Ti2AlN (P63/mmc); phonons alone in r2SCAN, at 300 K; electron λ$_{mfp}$ (300 K, r2SCAN, any SOC correction applied): 8.3 nm; intrinsic (phonon-limited) resistivity ρ at room temperature: 17.93 micro-ohm cm; vs lab value: resistivity 25 μΩ cm (MAX phase, 300 K, residual resistivity ratio 8.5)